Ca₂Pd₂Sb (111̄) (C2/c, #15) | RPA, on RPBE's structures | RPA adsorption energy of H: -0.45 eV
MoPd7 (I4/mmm), (001) surface | RPA, on RPBE's structures | RPA adsorption energy of H: -0.43 eV | CO adsorption energy (RPA): -1.34 eV | RPA relative adsorption energy E_ad(H) − E_ad(CO): 0.91 eV
Ca₂BiO₂(AsO₄) (Cmc2₁, #36), (010) slab, sites: 1 | the study of adsorption in the RPA (on RPBE's orbitals and r²SCAN's structures) | RPA adsorption energy of H: 1.23 eV
L12 CoPd₃ (111) | RPA, on RPBE's structures | RPA adsorption energy of H: -0.29 eV
Pt₃Ag₂ (0001) (R3̄m, #166) | RPA, on RPBE's structures | RPA adsorption energy of H: -0.54 eV | CO adsorption energy (RPA): -1.23 eV | RPA relative adsorption energy E_ad(H) − E_ad(CO): 0.69 eV
Li₃Pd (111) (Fm3̄m, #225) | RPA, on RPBE's structures | RPA adsorption energy of H: -0.57 eV | CO adsorption energy (RPA): -0.89 eV | RPA relative adsorption energy E_ad(H) − E_ad(CO): 0.32 eV
ZnInAsSe (R3m), (11-20) surface, sites: 1 | the study of adsorption in the RPA (on RPBE's orbitals and r²SCAN+rVV10's structures) | RPA adsorption energy of H: 0.72 eV
CsPd₅As₃ (001) (Cmcm, #63), sites: 1 | RPA, on RPBE's structures | RPA adsorption energy of H: -0.23 eV | RPA adsorption energy of O: 0.14 eV | adsorption energy difference (H minus O) in the random phase approximation: -0.37 eV
CaRu₂Ge₂ (001) (I4/mmm, #139) | RPA, on RPBE's structures | RPA adsorption energy of H: -0.10 eV
Y2Co3Ru3B4 (P6/mmm), (10-10) surface, sites: 1 | RPA, on RPBE's structures | RPA adsorption energy of H: -1.02 eV
ZrTi3As2 (I4mm), (001) surface, sites: 1 | RPA, on RPBE's structures | RPA adsorption energy of H: -0.52 eV
NdIr₂Al₂ (001) (P4/nmm, #129) | RPA, on RPBE's structures | RPA adsorption energy of H: -0.44 eV
SmNiGa (010) (Pnma, #62) | RPA, on RPBE's structures | RPA adsorption energy of H: -0.54 eV
Sc₃Mg₂Pd₃ (101̄0) (P6₃/mcm, #193) | RPA, on RPBE's structures | RPA adsorption energy of H: -0.25 eV | CO adsorption energy (RPA): -0.49 eV | RPA relative adsorption energy E_ad(H) − E_ad(CO): 0.24 eV
HfPd₃ (111) (Pm3̄m, #221), sites: 2 | RPA, on RPBE's structures | RPA adsorption energy of H: -0.69 eV | CO adsorption energy (RPA): -0.67 eV | RPA relative adsorption energy E_ad(H) − E_ad(CO): -0.03 eV
B2 ScIr (110) | RPA, on RPBE's structures | RPA adsorption energy of H: -1.00 eV
hcp Gd (0001) (P6₃/mmc, #194), sites: 1 | RPA, on RPBE's structures | RPA adsorption energy of H: -0.97 eV | RPA adsorption energy of N: -3.12 eV | adsorption energy difference (H minus N) in the random phase approximation: 2.15 eV
YPtAl (Pnma), (010) surface | RPA, on RPBE's structures | RPA adsorption energy of H: -0.73 eV
L12 Pd3Sn (Pm-3m), (111) surface | RPA, on RPBE's structures | RPA adsorption energy of H: -0.55 eV | CO adsorption energy (RPA): -1.25 eV | RPA relative adsorption energy E_ad(H) − E_ad(CO): 0.70 eV
Mg₄NiRh₃ (112̄0) (R3̄m, #166) | RPA, on RPBE's structures | RPA adsorption energy of H: -0.80 eV
Ca3Pd3In (Cmcm), (001) surface | RPA, on RPBE's structures | RPA adsorption energy of H: -0.56 eV
Ni₄Si (110) (I4/m, #87) | RPA, on RPBE's structures | RPA adsorption energy of H: -0.64 eV
Ca₆Pd₅ (011) (Immm, #71) | RPA, on RPBE's structures | RPA adsorption energy of H: -0.49 eV | CO adsorption energy (RPA): -0.67 eV | RPA relative adsorption energy E_ad(H) − E_ad(CO): 0.17 eV
W₄Mo₅ (110) (I4/mmm, #139), sites: 1 | RPA, on RPBE's structures | RPA adsorption energy of H: -0.75 eV | OH adsorption energy (RPA): -1.30 eV | RPA relative adsorption energy E_ad(H) − E_ad(OH): 0.55 eV